Compound; Symmetry; Functional; Remark; E_f [eV per atom]
TiPtO4; I4_1md; SevenNet-l3i5 (machine-learned potential); -; -1.73
ordered Mg0.8Zn0.2O; Immm; DFT-LDA; doubtful: it includes the strain energy of another functional's geometry; -2.76